Computed values

amorphous SiO2 with 4.1 OH/nm², reaction O-H* + Mo(NtBu)2(NMe2)2 → O-Mo(NtBu)2(NMe2)* + HNMe2 (Mo(NtBu)2(NMe2)2 = bis(tert-butylimido)bis(dimethylamido)molybdenum) at a full inhibitor layer of (dimethylamino)trimethylsilane (bound by SiMe3(NMe2) + H* → SiC3H9* + C2H7N; 2.8 per nm²), supercell area of 1.45 nm²; optB88-vdW//r2SCAN+rVV10 (remark: not checked against measurements; one patch of a glass that a learned potential made; the slab has a lower form); ΔE‡ relative to the separated reactants: 1.11 eV; activation barrier from the adsorbed state: 2.12 eV; energy of the adsorbed products relative to the separated reactants: 1.11 eV; reaction energy from the separated reactants to the separated products: 0.75 eV